First-principles data

tetragonal AgTcO4(001) deposited on monoclinic TaON(100) by r2SCAN+rVV10 → W_sep 1.40 J/m2, shortest film–substrate distance 2.16 angstrom, dipole potential step across the interface -1.09 eV